DFT-r2SCAN predicts that PtAg3 (space group Pm-3m) has a wavelength (dip in reflectance) of 450 nm and a reflectance (dip in reflectance) of 45 %.
DFT-r2SCAN predicts that MgPt2SrTi (space group I-4m2) has a wavelength (dip in reflectance) of 400 nm and a reflectance (dip in reflectance) of 35 %.
r2SCAN+rVV10 predicts that BaLaI4 (space group C2/c) has a wavelength (dip in reflectance) of 480 nm and a reflectance (dip in reflectance) of 11 %.
DFT-r2SCAN gives Ag4Pd3Sc2 (space group C2/m) a wavelength (dip in reflectance) of 720 nm and a reflectance (dip in reflectance) of 43 %.
DFT-r2SCAN predicts that FeNi2Ta (space group P4/mmm) has a wavelength (dip in reflectance) of 470 nm and a reflectance (dip in reflectance) of 56 %.
DFT-r2SCAN gives ScRh4Zn8 (space group I4/mmm) a wavelength (dip in reflectance) of 580 nm and a reflectance (dip in reflectance) of 43 %.
r2SCAN+rVV10 gives BiFeLa3 (space group R3m) a wavelength (dip in reflectance) of 490 nm and a reflectance (dip in reflectance) of 44 %.
r2SCAN+rVV10 gives SbZr (space group P63/mmc) a wavelength (dip in reflectance) of 410 nm and a reflectance (dip in reflectance) of 42 %.
DFT-r2SCAN gives MgSi2Y (space group Pnma) a wavelength (dip in reflectance) of 500 nm and a reflectance (dip in reflectance) of 47 %.
DFT-r2SCAN gives Ga4MgSc (space group Immm) a wavelength (dip in reflectance) of 700 nm and a reflectance (dip in reflectance) of 63 %.
DFT-r2SCAN gives B2LuRu (space group Pnma) a wavelength (dip in reflectance) of 450 nm and a reflectance (dip in reflectance) of 41 %.
DFT-r2SCAN predicts that MgAu2Zn (space group I-4m2) has a wavelength (dip in reflectance) of 460 nm and a reflectance (dip in reflectance) of 66 %.